Calculated properties

rev-vdW-DF2 gives bond scission in CCHCHCHC* to give CHCHCHC* and a carbon adatom on Ru(0001) with a pre-existing nitrogen adlayer of 3.9 atoms per nm² (1.02 nm² cell) (remark: this method missed its lab check on clean surfaces' barriers; the layer rearranges into a higher form than its reference, and a lower one may exist; the search may have missed a lower arrangement of the layer) an activation energy from the adsorbed reactant of 1.86 eV, an activation energy of the reverse reaction from the separately adsorbed products of 0.77 eV and a transition-state energy relative to that on the clean surface, both referenced to the gas phase of 1.16 eV.